Computed values

PBEsol gives Si: the Si(001) surface with 2 As, 1 P and 1 H added, structure f4c038 an energy from the start of -0.59 eV.